First-principles data

compound; symmetry; system; functional; minimum Ba–Ba separation [Å]
rubidium barium copper antimonide (Rb9BaCu2Sb4); P1; well-separated dopants; DFT-PBEsol; 5.281